Calculated properties

amorphous InGaO_x (In/Ga = 2/1), O atom (bonded to 3 In; to 4 In without the defect; 1.66 Å from the defect) at interstitial H (charge +1; as a hydroxyl; nearest metals Ga at 2.5 Å, Ga at 2.6 Å, In at 2.7 Å, In at 2.8 Å and In at 2.9 Å)
functional: HSE06 on r2SCAN geometries
remark: such values missed their lab check; a learned potential made the glass
quadrupole coupling C_Q of ¹⁷O: 3.25 MHz

amorphous InGaZnO4 (cooled at 3 K/ps), O atom (bonded to 2 In, 1 Ga and 1 Zn; 3.85 Å from the defect) at an O vacancy holding one H (charge -1; as H on metal; the missing O was bonded to 2 Ga and 1 Zn; nearest metals Zn at 1.4 Å, Ga at 1.4 Å, Ga at 2.0 Å, Zn at 3.4 Å and Zn at 3.7 Å)
functional: DFT-r2SCAN
remark: such values missed their lab check; a learned potential made the glass; it may ionize in a larger cell; metals trap two of the electrons, and in HSE06 such forms are almost never as stable as charge +1
quadrupole coupling C_Q of ¹⁷O: 1.75 MHz
field-gradient asymmetry η: 0.79

amorphous In-Ga-Zn oxide (In:Ga:Zn = 5:1:3), O atom (bonded to 2 In, 1 Ga and 1 Zn; 3.78 Å from the defect) at an O vacancy (charge 0; the missing O was bonded to 3 In and 1 Zn; nearest metals Zn at 1.6 Å, In at 2.0 Å, In at 2.2 Å, In at 2.4 Å and In at 3.6 Å)
functional: HSE06 on r2SCAN geometries
remark: such values missed their lab check; a learned potential made the glass; it may ionize in a larger cell; the sign means little, as η is near 1
quadrupole coupling C_Q of ¹⁷O: -1.67 MHz

amorphous InGaO_x (In/Ga = 1/1), O atom (bonded to 2 In and 2 Ga; 2.82 Å from the defect) at an O vacancy (charge 0; the missing O was bonded to 1 In and 2 Ga; nearest metals Ga at 1.6 Å, In at 1.6 Å, Ga at 2.7 Å, Ga at 3.0 Å and In at 3.2 Å)
functional: DFT-r2SCAN
remark: such values missed their lab check; a learned potential made the glass
quadrupole coupling C_Q of ¹⁷O: -2.50 MHz
field-gradient asymmetry η: 0.58